Calculated properties

formula & system & functional & remark & length of the shortest indium–oxygen bond [Å] & largest bond length d(In–O) [Å] & surface–adsorbate In–I bond length [Å] \\
\hline
bare bixbyite In2O3(111) & surface In atom (bonded to 5 O, and to I of the adsorbate; 0.8 Å below the adsorbate-free surface's top heavy atom) beside reacted SiH2I2 (split into H2ISi (on O) and I (on In)), coverage 0.56 per nm² & r²SCAN+rVV10 & other products may be lower & 2.15 & 2.22 & 3.10 \\